Simulation summary

Formula, Symmetry, Case, Method, Result
ZrCoZn, Cmcm, -1.6% strain applied along the [001] axis, DFT (r2SCAN), atomic volume 15 A^3/atom
CaHfPt₂, P4/mmm, -, PET-OMat-S (machine-learned potential), ΔEf -1.0 eV per atom
GaAl₃PSb₃, Pm, -, DFT (r2SCAN), ΔEf -0.3 eV per atom
TaW₅, Cmmm, under an applied pressure of 6 GPa, DFT (r2SCAN), electronic density of states near the Fermi level (within about 0.2 eV) 0.342 states/eV per atom